DFT results

According to GGA-PBEsol, ordered In₀.₇₅Al₀.₂₅P₀.₅As₀.₅ (No. 156) (-4.5% uniaxial strain along [1-100]) has a lowest q = 0 optical phonon frequency ν_opt (minus sign if imaginary) of 33.58 cm-1.